DFT results

r2SCAN+rVV10//rev-vdW-DF2 predicts that the reaction CH3NH2* → CH2NH2* + H* on Ru(0001) (remark: not checked against measurements) has a reaction energy with each species adsorbed separately of -0.30 eV.